Calculated properties

H-terminated Ge(100)-(2×1) with one H per dimer atom, reaction Ge-H* + ZrCp(NMe2)3 → Ge-NMe2* + ZrH(C5H5)(NMe2)2 (ligand's swap with surface hydrogen), 1.28 nm² cell; r2SCAN+rVV10; product-state bond length of the newly formed Ge–N bond 1.86 Å